At the TPSS level, CNTiZr (#160) (remark: doubtful: it includes the strain energy of another functional's geometry) shows a formation energy per atom of -1.42 eV per atom.
According to r2SCAN, CNTaV (#25) ([100] axis strained uniaxially by +0.75%) has a density of states within about 0.2 eV of the Fermi energy of 0.643 states/eV per atom, an E(ε) − E(0) of 1.325 meV atom⁻¹ and an applied uniaxial stress (σ > 0 for tension) of 5.739 GPa.
According to r2SCAN, NbP2Ta (#59) has a density of 8.621 g cm⁻³, an avg. NN distance rNN of 2.508 Å, a length of lattice vector a of 3.487 Å, a cell parameter along the b axis of 4.900 Å, a c of 7.571 Å and an average P-site bond length (6 nearest neighbors) of 2.562 Å.
According to PBEsol, Ag2Bi (#191) has a cell volume per atom of 21.3 Å^3/atom.
At the r2SCAN level, HfSiO4 (P-6m2) (-2% biaxial strain in the (10-10) plane) shows a lowest zone-centre optic mode frequency (negative when imaginary) of -84.99 1/cm, an orientationally averaged electronic relative permittivity εr,∞ of 2.165 and a direction-averaged n(0) of 1.471. In experiments on unstrained HfSiO4 (phase not stated), the electronic permittivity is 3.8.
According to PBEsol, a sheet of GeP (+1.2% biaxial strain in its plane) has a computed minimum direct band gap of 1.734 eV.
According to MS2, As3GaIn2 (#44) (remark: doubtful: it includes the strain energy of another functional's geometry) has a formation energy per atom of -0.26 eV per atom.
According to PBE+D3(BJ), IIn2P (#156) (4.5 GPa) has a density of states within about 0.4 eV of the Fermi energy of 0.233 states/eV per atom.
At the AM05 level, calcium chloride (CaCl2) (#225) (+2% biaxial strain parallel to (001)) shows an E(ε) − E(0) of 5.377 meV atom⁻¹ and an average in-plane stress (σxx + σyy)/2 (tensile > 0) of 1.830 GPa.
According to PBE+D3, AgAuBrI (#156) has a computed minimum direct band gap of 0.215 eV.
At the PBEsol level, AlN5Sc2Y2 (#8) shows a density of 5.006 g cm⁻³, an avg. NN distance rNN of 2.149 Å, a length of lattice vector a of 10.12 Å, a cell parameter along the b axis of 4.618 Å, a c of 7.166 Å and a conventional-cell β of 133.7 °.
According to PBE, titanium dioxide (TiO2) (#227) (remark: doubtful) has a hole effective mass (harmonic mean over directions) of 1.315 m_0. When TiO2 (anatase, I41/amd) is measured, the hole mass is 0.8 m_e (298 K).
According to HSE06@PBE, C (Fd-3m) has a computed energy gap of 5.26 eV. In experiments on it, the band gap is 5.48 eV (diamond, 0 K).
According to PBE+D3(BJ), AuS2Sb (#156) has a cell volume per atom of 25.5 Å^3/atom.
At the GFN1-xTB (tight binding) level, Ge7Si (#8) (+2% biaxial strain parallel to (010)) shows a density of states within about 0.2 eV of the Fermi energy of 0.049 states/eV per atom, an E(ε) − E(0) of 7.876 meV atom⁻¹ and an average in-plane stress (σxx + σyy)/2 (tensile > 0) of 2.558 GPa.
At the PBE level, Ag2AuSn (#187) shows a formation energy per atom of 0.08 eV per atom.
At the PET-OMat-S (machine-learned potential) level, C6GeSi5 (#157) shows a formation energy per atom of -0.15 eV per atom.
At the r²SCAN+rVV10 level, iron(II,III) sulfide (Fe3S4) (#227) shows a magnetic moment per atom of 0.33 μB/atom.
At the PET-OMat-S (machine-learned potential) level, Mo2NbTi (#12) (applied [001]–[010] shear of +1.5%) (remark: without LO-TO splitting) shows a highest-frequency Γ mode without LO–TO splitting of 247 1/cm.
At the PBEsol level, F4FeMg (#65) shows a length of lattice vector a of 6.693 Å, a cell parameter along the b axis of 6.841 Å, a c of 3.026 Å, a density of 3.743 g cm⁻³, an avg. NN distance rNN of 1.998 Å and a minimum first-shell distance around Fe of 2.044 Å.
According to PBEsol, HfS3TaTe (#156) (0.5 GPa) has a density of states within about 0.2 eV of the Fermi energy of 0.527 states/eV per atom.
According to PBEsol, CLaRe2Si (#63) has a formation energy per atom of -0.42 eV per atom.
According to rev-vdW-DF2, TiMoS3Se (P3m1) (+1.5% biaxial strain in the (0001) plane, other dimensions held) has a computed energy gap of 0.00 eV.
At the PBE level, 2H-silver (-2.4% biaxial strain parallel to (0001)) (remark: without LO-TO splitting) shows a highest-frequency Γ mode without LO–TO splitting of 155 1/cm.
According to LDA, CaHg2Sr (#225) has a cell volume per atom of 25.7 Å^3/atom.
At the HSE06@PBE level, Al4As2PSb (#6) shows a computed minimum direct band gap of 1.613 eV.
At the PBEsol level, a sheet of HfZrS4 (+1% biaxial strain in its plane) shows a hole effective mass (harmonic mean over directions) of 0.245 m_0, an E(ε) − E(0) of 1.913 meV atom⁻¹ and a mean normal membrane stress (tension positive) of 0.924 N/m.
At the MACE-MPA-0 (machine-learned potential) level, GaIn3Sb4 (#215) shows a compression modulus of 43 GPa.
At the GW (G0W0 from LDA) level, Mo2S2SeTe (P3m1) (-3% biaxial strain in the (0001) plane) (remark: doubtful) shows a computed energy gap of 0.96 eV.
According to PBE+D3(BJ), MoS8VW2 (#187) (with the lattice vectors of NbW2MoS8) has a magnetic moment per atom of 0.07 μB/atom.
At the SCAN level, O4SiSn (#216) shows a cell volume per atom of 22.2 Å^3/atom.
At the PBEsol level, indium bismuthide (InBi) (#129) ([001] axis strained uniaxially by -1.2%) shows a ⟨vF⟩ of 6.673 10⁵ m/s, an E(ε) − E(0) of 0.521 meV atom⁻¹ and an applied uniaxial stress (σ > 0 for tension) of -0.239 GPa.